{"formula": "orthorhombic VWC2", "sg": "Imm2, no. 44", "xc": "r2SCAN-L", "remark": "doubtful: it includes the strain energy of another functional's geometry", "mixing energy relative to VC and WC in the P-6m2 structure [meV/atom]": 25.45}